formula, system, functional, remark, result
gaseous IrCp(cod)⁺, "doublet, cation of: (1,5-cyclooctadiene)(cyclopentadienyl)iridium", ωB97X-D3(BJ), -, minimum center–ligand bond length r(Ir–C) 2.168 Å; largest Ir–C separation between centre and ligand 2.241 Å; Cp-Ir-cod angle 163 degrees
gaseous IrCp(CO)2, name: dicarbonyl(cyclopentadienyl)iridium, ωB97X-D3(BJ), -, minimum center–ligand bond length r(Ir–C) 1.858 Å; largest Ir–C separation between centre and ligand 2.293 Å; θ(C–Ir–C) 89 °; C–Ir–Cp(centroid) angle 135 °
gaseous IrCp(CO)(py), name: carbonyl(cyclopentadienyl)(pyridine)iridium, ωB97X-D3(BJ), -, minimum center–ligand bond length r(Ir–C) 1.824 Å; largest Ir–C separation between centre and ligand 2.314 Å; distance between Ir and N 2.080 Å; C–Ir–Cp(centroid) angle 139 °; bond angle ∠(C–Ir–N) 90 °; Cp(centroid)–Ir–N 131 °
gaseous Ir(CH2CHCH2)(CO)3, -, PBE0-D3(BJ), -, "shortest Ir-C distance from centre to ligand 1.900 Å; longest Ir–C distance, centre to ligand 2.201 Å; IAO partial charge of the central Ir atom 0.83 e; partial atomic charge of the central Ir by Bader partitioning 0.59 e"
gaseous Ir(EtCp)(cod), "cod: 1,5-cyclooctadiene", PBE0-D3(BJ), -, "shortest Ir-C distance, centre to ligand 2.094 Å; longest Ir–C distance from central atom to ligand 2.285 Å; IAO partial charge of the central Ir atom 0.82 e; QTAIM atomic charge q(Ir) at the central atom 0.56 e"
gaseous IrCp(cod)⁻, "doublet, anion of: (1,5-cyclooctadiene)(cyclopentadienyl)iridium", ωB97X-D3(BJ), the ion is at best metastable, minimum center–ligand bond length r(Ir–C) 2.095 Å; largest Ir–C separation between centre and ligand 2.871 Å; Cp-Ir-cod angle 176 degrees
gaseous IrMe(CO)3⁺, "doublet, cation of: tricarbonyl(methyl)iridium", ωB97X-D3(BJ), -, minimum center–ligand bond length r(Ir–C) 1.979 Å; largest Ir–C separation between centre and ligand 2.106 Å; θ_min(C–Ir–C) 85 °; maximum C-Ir-C angle 178 °
gaseous Ir(allyl)(CO)2, -, PBE0-D3(BJ), -, "shortest Ir-C distance, centre to ligand 1.863 Å; longest Ir–C distance from central atom to ligand 2.191 Å; IAO partial charge of the central Ir atom 0.42 e; QTAIM atomic charge q(Ir) at the central atom 0.48 e"